Computed values

HfGe (space group Cmcm, No. 63) was studied in r2SCAN meta-GGA, where its electron-phonon coupling constant λ equals 0.323 and its electrons' mean free path at 300 K equals 8.559 nm.
Within DFT (PBEsol), CoNi₃Si₈ (space group Pm-3m, No. 221) (-0.75% uniaxial strain along [110]) is found to have an electron-phonon coupling constant λ of 0.166 and an electrons' mean free path at 300 K of 26.70 nm.
Sc₂ZnIn (space group Fm-3m, No. 225) (on the lattice of Sc2ZnAl) was studied in r2SCAN meta-GGA, where its electron-phonon coupling constant λ equals 0.179 and its electrons' mean free path at 300 K equals 7.163 nm.
Within r2SCAN meta-GGA, TiWB (space group Cmcm, No. 63) is found to have an electron-phonon coupling constant λ of 0.287 and an electrons' mean free path at 300 K of 9.787 nm.
YPt (space group Pm-3m, No. 221) was studied in DFT (PBEsol) (remark: doubtful: two programs disagree under PBEsol), where its electron-phonon coupling constant λ equals 0.410.
Within r2SCAN meta-GGA, Ti₂TaMo₃ (space group P2/m, No. 10) is found to have an electron-phonon coupling constant λ of 0.794 and an electrons' mean free path at 300 K of 3.338 nm.
CuPSe (space group Pmn2₁, No. 31) was studied in r2SCAN meta-GGA, where its electron-phonon coupling constant λ equals 0.447 and its electrons' mean free path at 300 K equals 6.691 nm.
Within r2SCAN meta-GGA, Pd₃Au (space group Cmmm, No. 65) is found to have an electron-phonon coupling constant λ of 0.302 and an electrons' mean free path at 300 K of 9.542 nm.